Computed values

2H-WS₂ in P6₃/mmc, neutral W vacancy, 24-atom supercell, W-rich conditions
functional: r2SCAN+D3(BJ)
defect formation energy: 6.62 eV

SiGe7 in P3m1, neutral Ge vacancy (site 3 of 7), 72-atom cell, Si-rich
functional: r2SCAN meta-GGA
remark: doubtful: it includes the strain energy of another functional's geometry
defect formation energy: 2.77 eV